Computed values

Task: estimate the PBE result for Li4Sc2TaNbS8 in C2/m (remark: doubtful: the cell and its end members may not have kept one structure).
Answer: energy of mixing from Li2ScTaS4 and Li2ScNbS4 in the P2/m structure -1.766 meV/atom